DFT results

molybdenum ditelluride (MoTe2) (#194), (0001) slab
functional: r2SCAN+rVV10
ionization energy: 5.05 eV
observed: ionisation energy 4.9 eV ((0001) face, photoemission)

C7H12 (P-1), (120) surface
functional: r2SCAN+rVV10
ionization energy: 5.19 eV

Na2SbBr5 (P-1), (001) surface
functional: r2SCAN+rVV10
ionization energy: 6.89 eV

LiAgSe2 (P21/c), (010) surface
functional: r2SCAN+rVV10
ionization energy: 4.83 eV

germanium telluride (GeTe) (#62), (100) slab
functional: r2SCAN+D4
ionization energy: 4.46 eV

BeCdP4Zn2 (#4), (001) slab
functional: r2SCAN
ionization energy: 4.66 eV

wurtzite-stannite CdCu2S4Si, (010) slab
functional: r2SCAN
ionization energy: 5.28 eV

epsilon-bismuth oxide, (110) slab
functional: r2SCAN+rVV10
ionization energy: 5.29 eV

2H-MoSe2 (P63/mmc), (0001) surface
functional: r2SCAN+rVV10
ionization energy: 5.36 eV

CsNb3O8 (Cmcm), (010) surface
functional: r2SCAN
ionization energy: 4.98 eV

Ga3AsS3 (P63mc), (10-10) surface
functional: r2SCAN+rVV10
ionization energy: 6.16 eV

Ge4La3N11Ti2 (#100), (110) slab
functional: r2SCAN
ionization energy: 3.48 eV

tritin tetroxide (Sn3O4) (#135), (110) slab
functional: r2SCAN
ionization energy: 4.80 eV

O12Sc6W (#148), (0001) slab
functional: r2SCAN
ionization energy: 7.06 eV

strontium lutetium oxide (SrLu2O4) (#63), (130) slab
functional: r2SCAN
ionization energy: 4.20 eV

CoCrMgS4 (#74), (110) slab
functional: r2SCAN
ionization energy: 5.50 eV

O6PbSn2 (#60), (310) slab
functional: r2SCAN
ionization energy: 7.44 eV

ErH2LuO2 (#115), (100) slab
functional: r2SCAN
remark: 4f levels left out
ionization energy: 5.17 eV

CdCuRbTe2 (#62), (100) slab
functional: r2SCAN+rVV10
ionization energy: 3.18 eV

Ba2Sn (#62), (001) slab
functional: r2SCAN+rVV10
ionization energy: 2.33 eV

Mg2GeO4 (Fd-3m), (100) surface
functional: r2SCAN
ionization energy: 7.69 eV

Al2F7Ga (#26), (100) slab
functional: r2SCAN
ionization energy: 4.27 eV

Cs2NaLiHfO4 (P-1), (010) surface
functional: r2SCAN
ionization energy: 3.62 eV

β-selenium dioxide, (110) slab
functional: r2SCAN+rVV10
ionization energy: 7.78 eV

As2BaZn2 (#62), (010) slab
functional: r2SCAN+rVV10
ionization energy: 3.76 eV

boron oxide-I, (10-11) slab
functional: r2SCAN
ionization energy: 8.47 eV

KNbS2 (#194), (0001) slab
functional: r2SCAN
ionization energy: 2.16 eV

Ga2P4SnZn (#121), (102) slab
functional: r2SCAN
ionization energy: 5.44 eV

CdCu2GeS2Se2 (#5), (100) slab
functional: r2SCAN
ionization energy: 5.03 eV

BaO3Pd (#194), (10-10) slab
functional: r2SCAN+rVV10
ionization energy: 4.24 eV

KBiTe2 (R-3m), (10-14) surface
functional: r2SCAN+rVV10
ionization energy: 4.84 eV

vacancy-ordered double perovskite cesium tellurium bromide, (111) slab
functional: r2SCAN+rVV10
ionization energy: 6.11 eV